Simulation summary

Calculations on NiCp adsorbed on Ni-terminated δ-Ni2Si(100) (axes b < a < c) with rev-vdW-DF2 (remark: this method missed its lab check) yield a reaction energy of formation from solid nickel, gaseous CH4 and gaseous H2 of 4.21 eV.
With hybrid DFT (HSE06), we obtain for low-density a-InGaZnO4 (5.24 g/cm³) with interstitial F (mean over 3 sites with 2 Zn around the defect's anion, Fermi level at the conduction band minimum, against ½F2) (remark: a learned potential made the glass; not checked against measurements) a charged-state formation energy (q = -1) of -3.46 eV.
Calculations on adsorbed B2 on Si-terminated tetragonal WSi2(112) with r²SCAN+rVV10//rev-vdW-DF2 (remark: the same calculation in rev-vdW-DF2 missed its lab check) yield an energy of formation from BH3(g) and H2(g) of -1.23 eV.
With HISS, we obtain for substitutional N on the O site in amorphous Ga-Zn-O (Ga:Zn = 1:2) (at an O site originally bonded to Zn at 1.95 Å, Zn at 1.97 Å, Zn at 2.00 Å, Zn at 2.02 Å, Fermi level at the conduction band minimum, against ½N2 and ½O2) (remark: a learned potential made the glass; not checked against measurements, and a related check on crystals missed; one site in one model) a charged-state formation energy (q = +1) of 6.30 eV and a charged-state formation energy (q = -1) of 3.55 eV.
Calculations on interstitial molecular O2 in amorphous In-Ga-Zn-O with In:Ga:Zn of 1:3:2 (at a site beside a void where it rests at charge 0 as a triplet O2 molecule, with O bonded to no metal, and O bonded to no metal, Fermi level at the conduction band minimum, against O2 gas) with HSE06 (relaxed in HSE06) (remark: a learned potential made the glass; not checked against measurements, and a related check on crystals missed; without dispersion; one site in one model) yield a charged-state formation energy (q = 0) of 1.18 eV, a charged-state formation energy (q = -1) of 0.07 eV and a charged-state formation energy (q = -2) of -0.85 eV.
With optB88-vdW//rev-vdW-DF2, we obtain for cyclic CCHCHCHCH adsorbed on the W(110) surface (remark: the same calculation in rev-vdW-DF2 missed its lab check) an energy of formation from CH4(g) and H2(g) of 4.13 eV.
With RPBE//rev-vdW-DF2, we obtain for the HCO/Rh(111) adsorption system (remark: the same calculation in rev-vdW-DF2 missed its lab check; some starts fell apart, so it may be short-lived) a formation energy relative to CH4(g), H2O(g) and H2(g) of 1.91 eV.
With RPBE//rev-vdW-DF2, we obtain for adsorbed CH3C(CH)NC on Co/Si-terminated CoSi(100) (remark: the same calculation in rev-vdW-DF2 missed its lab check) a formation energy relative to CH4(g), NH3(g) and H2(g) of 6.18 eV.
With RPBE//rev-vdW-DF2, we obtain for SiHF2 adsorbed on Si/Ti-terminated C54-TiSi2(131) (axes a < b < c) (remark: the same calculation in rev-vdW-DF2 missed its lab check) a formation energy relative to HF(g), SiH4(g) and H2(g) of -3.12 eV.
With r²SCAN+rVV10//rev-vdW-DF2, we obtain for atomic B adsorbed on Mo(110) (remark: the same calculation in rev-vdW-DF2 missed its lab check) an energy of formation from BH3(g) and H2(g) of -1.07 eV.
Calculations on interstitial oxygen in amorphous indium zinc oxide (In:Zn = 1:3) (at a site where it rests at charge 0 as a peroxide ion, with O bonded to Zn at 1.94 Å, In at 2.17 Å, and O bonded to Zn at 1.98 Å, In at 2.24 Å, In at 2.63 Å, Fermi level at the conduction band minimum, against ½O2) with DD-PBE0 (remark: a learned potential made the glass; not checked against measurements, and a related check on crystals missed; a single hole may be bound too weakly; one site in one model) yield a charged-state formation energy (q = -1) of 0.44 eV.
Calculations on cyclo[CCCHCHCH]* on Al/Ir-terminated IrAl(110) with optB88-vdW//rev-vdW-DF2 (remark: the same calculation in rev-vdW-DF2 missed its lab check) yield an energy of formation from CH4(g) and H2(g) of 6.02 eV.
Calculations on an O vacancy near the interface of HfO2 on SiO2 on Si(001) (0.5 Å into the amorphous SiO2 from interface 2, the first interface of SiO2 with HfO2, at a site bonded to 2 Hf + 1 Si, Fermi level at the VBM of Si, against O2 molecules) with DFT (r2SCAN) (remark: one site in one model; the defect moves or rebonds away from this site; not checked against measurements) yield a ΔHf (q = +2) of 4.45 eV.
Calculations on adsorbed CH2C(N)NH2 on Ni/Si-terminated NiSi(111) with RPBE//rev-vdW-DF2 (remark: the same calculation in rev-vdW-DF2 missed its lab check) yield a formation energy relative to CH4(g), NH3(g) and H2(g) of 2.61 eV.
With optB88-vdW//rev-vdW-DF2, we obtain for the I-covered (4.3 atoms/nm²), Al/Ni-terminated NiAl(110) surface with one H adatom added (0.94 nm² cell) (remark: the same calculation in rev-vdW-DF2 missed its lab check on clean surfaces) a formation energy w.r.t. H2 gas of -0.09 eV and a shift in adsorption energy vs. the clean surface (positive if weaker) of 0.16 eV.
Calculations on one added water molecule (whole or as two hydroxyls) in amorphous In-Zn oxide (In:Zn = 1:2) (at a site beside a void where it rests at charge 0 as two hydroxyls, with O bonded to In at 2.12 Å, In at 2.20 Å, and O bonded to Zn at 1.99 Å, In at 2.25 Å, In at 2.33 Å, Fermi level at the conduction band minimum, against water vapour) with DFT (r2SCAN) (remark: a learned potential made the glass; not checked against measurements, and a related check on crystals missed; without dispersion; one site in one model) yield a charged-state formation energy (q = 0) of -0.63 eV.
Calculations on substitutional F on the O site in amorphous Ga-Zn-O (Ga:Zn = 2:1) (at an O site originally bonded to Ga at 1.84 Å, Ga at 1.86 Å, Ga at 1.87 Å, Fermi level at the conduction band minimum, against ½F2 and ½O2) with HSE06 (relaxed in HSE06) (remark: a learned potential made the glass; not checked against measurements; one site in one model) yield a charged-state formation energy (q = +1) of 0.66 eV.
Calculations on substitutional F on the O site in amorphous In-Zn-O (In:Zn = 1:5) (at an O site originally bonded to Zn at 2.00 Å, Zn at 2.11 Å, In at 2.15 Å, In at 2.21 Å, Fermi level at the conduction band minimum, against ½F2 and ½O2) with HISS (remark: a learned potential made the glass; not checked against measurements; one site in one model) yield a charged-state formation energy (q = +1) of -1.25 eV and a charged-state formation energy (q = -1) of -0.18 eV.
With r²SCAN+rVV10//rev-vdW-DF2, we obtain for cyclic C(CO)CCHCHCH adsorbed on the Pt(111) surface (remark: the same calculation in rev-vdW-DF2 missed its lab check) a formation energy relative to H2O(g), CH4(g) and H2(g) of 7.77 eV.
With hybrid DFT (HSE06), we obtain for substitutional N on the O site in amorphous In-Zn-O (In:Zn = 2:1) (at an O site originally bonded to Zn at 1.98 Å, In at 2.12 Å, In at 2.12 Å, In at 2.59 Å, Fermi level at the conduction band minimum, against ½N2 and ½O2) (remark: a learned potential made the glass; not checked against measurements, and a related check on crystals missed; a single hole may be bound too weakly; one site in one model) a charged-state formation energy (q = 0) of 4.85 eV.
Calculations on Ru(cyclo[CH2CHCHCHCHCH])(CO)3 adsorbed on Ru/Si-terminated CsCl-type RuSi(110) with optB88-vdW//rev-vdW-DF2 (remark: the same calculation in rev-vdW-DF2 missed its lab check) yield a formation energy w.r.t. Ru(s) + CH4(g) + H2O(g) + H2(g) of 10.20 eV.
Calculations on CH3C(CH)NC(CH3)O adsorbed on Cu(111) with rev-vdW-DF2 (remark: this method missed its lab check) yield a formation energy relative to CH4(g), NH3(g), H2O(g) and H2(g) of 5.53 eV.
Calculations on interstitial molecular O2 in amorphous In-Ga-Zn-O with In:Ga:Zn of 3:1:1 (at a site beside a void where it rests at charge 0 as a triplet O2 molecule, with O bonded to no metal, and O bonded to no metal, Fermi level at the conduction band minimum, against O2 gas) with HISS (remark: a learned potential made the glass; not checked against measurements, and a related check on crystals missed; without dispersion; one site in one model) yield a charged-state formation energy (q = 0) of 0.32 eV, a charged-state formation energy (q = -1) of -0.59 eV and a charged-state formation energy (q = -2) of -0.88 eV.
With DD-PBE0, we obtain for O_i defect in amorphous In-Ga-Zn oxide, cation ratio In:Ga:Zn = 2:1:1 (at a site where it rests at charge 0 as a peroxide ion, with O bonded to Zn at 2.09 Å, Zn at 2.13 Å, In at 2.36 Å, and O bonded to Ga at 1.95 Å, Zn at 2.08 Å, In at 2.36 Å, Fermi level at the conduction band minimum, against ½O2) (remark: a learned potential made the glass; not checked against measurements, and a related check on crystals missed; one site in one model) a charged-state formation energy (q = 0) of 0.88 eV.